Computed values

At the ωB97X-D3(BJ) level, the CrO2Cl2 + BCl3 → CrO(BCl2O)Cl3 addition transition state in the gas phase (singlet path, step 1 of 2) shows a B-Cl distance (bond that the reaction breaks) of 2.00 Å, a B-Cl Mayer bond order (bond that the reaction breaks) of 0.68, a Cr-Cl distance (bond that the reaction forms) of 2.41 Å, a Cr-Cl Mayer bond order (bond that the reaction forms) of 0.74, a B-O distance (bond that the reaction forms) of 1.48 Å and a B-O Mayer bond order (bond that the reaction forms) of 0.83.
According to ωB97X-D3(BJ), the gas-phase WH3Cl2···BH3 adduct formed prior to ligand exchange to WH4Cl and BH2Cl (doublet) (remark: a structure keeps a stray imaginary mode) has a B-Cl distance (bond that the reaction forms) of 3.65 Å and a B-Cl Mayer bond order (bond that the reaction forms) of 0.00.